Computed values

crystal & symmetry & functional & B0 [GPa] \\
\hline
Pb3CdS2Se2 & Pmm2 & PET-OMAD-S (machine-learned potential) & 55 \\